{"compound": "reduced-density amorphous InGaZnO4 (ρ = 5.53 g cm⁻³)", "system": "O atom (of a hydroxyl; neighbours Zn at 1.91 Å (which has 4 O), Zn at 1.97 Å (3 O); H at 1.002 Å; 1.0 Å from the defect) at interstitial H (charge -1; as a hydroxyl; nearest metals Zn at 2.4 Å, Zn at 2.5 Å, Zn at 2.7 Å, In at 3.2 Å and Ga at 3.3 Å)", "method": "HSE06 on r2SCAN geometries", "remark": "such values missed their lab check; a learned potential made the glass; it may ionize in a larger cell; metals trap two of the electrons, and in HSE06 such forms are almost never as stable as charge +1; includes a lasting rearrangement of the glass; the sign means little, as η is near 1", "¹⁷O quadrupolar coupling constant C_Q [MHz]": -3.87, "quadrupolar asymmetry": 0.91}
{"compound": "amorphous oxide with a metal composition of In:Ga:Zn = 4:2:3", "system": "O atom (bonded to 1 In, 2 Ga and 1 Zn at 1.84 to 2.36 Å), pristine, quenched model 1", "method": "LAK on r2SCAN geometries", "remark": "such values missed their lab check; a learned potential made the glass; the sign means little, as η is near 1", "¹⁷O quadrupolar coupling constant C_Q [MHz]": 3.30}
{"compound": "amorphous indium-gallium oxide (3:1 In:Ga)", "system": "O atom (bonded to 2 In and 1 Ga at 1.81 to 2.19 Å), pristine, quenched model 2", "method": "r2SCAN with semicore states", "remark": "such values missed their lab check; a learned potential made the glass", "¹⁷O quadrupolar coupling constant C_Q [MHz]": 5.38}
{"compound": "Ga2O3 in the amorphous state", "system": "O atom (bonded to 3 Ga; 2.39 Å from the defect) at interstitial H (charge -1; as H on metal; nearest metals Ga at 1.5 Å, Ga at 2.9 Å, Ga at 2.9 Å, Ga at 3.0 Å and Ga at 3.3 Å)", "method": "HSE06 on r2SCAN geometries", "remark": "such values missed their lab check; a learned potential made the glass; usually not the lowest form at this charge", "¹⁷O quadrupolar coupling constant C_Q [MHz]": 5.97}